DFT results

DFT-PBE predicts that orthorhombic ordered Ta0.5Nb0.5P in Imm2, no. 44 has an enthalpy of formation of -0.98 eV/atom. MS2 gives trigonal thallium gold oxide TlAu3O2 in P-3m1, no. 164 (remark: doubtful: it includes the strain energy of another functional's geometry) an enthalpy of formation of 0.14 eV/atom. DFT-PBE gives cubic ruthenium antimonide Ru3Sb in Pm-3m, no. 221 an enthalpy of formation of 0.30 eV/atom. DFT-PBE predicts that tetragonal hafnium vanadium nickel silicide HfVNiSi2 in I-4m2, no. 119 (remark: doubtful: it includes the strain energy of another functional's geometry) has an enthalpy of formation of -0.51 eV/atom. DFT-PBE gives K2Ag2SeTe in P4mm an enthalpy of formation of -0.65 eV/atom. DFT-PBEsol gives K2BiSbTe4 in C2/m an enthalpy of formation of -0.55 eV/atom. r2SCAN+rVV10 gives hexagonal zinc silicon nitride in P-6m2, no. 187 an enthalpy of formation of 0.29 eV/atom. DFT-PBE gives cubic niobium monoarsenide in Fm-3m, no. 225 an enthalpy of formation of -0.24 eV/atom. MACE-MPA-0 (machine-learned potential) predicts that monoclinic sodium tantalum niobium oxide Na2TaNbO6 in Pm, no. 6 (remark: doubtful) has an enthalpy of formation of -2.68 eV/atom. PBE+U gives rhombohedral Gd-Fe-Co-Al compound Gd2Fe12Co3Al2 in R-3m, no. 166 an enthalpy of formation of -0.11 eV/atom. DFT (LDA) gives ZnSiBi2 in P3m1 (remark: doubtful: it includes the strain energy of another functional's geometry) an enthalpy of formation of 0.33 eV/atom. PET-OMat-S (machine-learned potential) gives hexagonal niobium tungsten molybdenum carbide NbW4MoC6 in P-6m2, no. 187 an enthalpy of formation of -0.19 eV/atom. DFT (r2SCAN) gives SrSiP in R3 (remark: doubtful: it includes the strain energy of another functional's geometry) an enthalpy of formation of -0.50 eV/atom. DFT-PBEsol gives tetragonal Ba-Mn-Pd compound BaMnPd2 in P4/mmm, no. 123 an enthalpy of formation of -0.07 eV/atom. DFT-PBEsol gives cubic cadmium manganese oxide Cd3MnO4 in Pm-3m, no. 221 an enthalpy of formation of -1.08 eV/atom. rSCAN gives hexagonal Li-Hf compound LiHf5 in P-62m, no. 189 (remark: doubtful: it includes the strain energy of another functional's geometry) an enthalpy of formation of 0.20 eV/atom.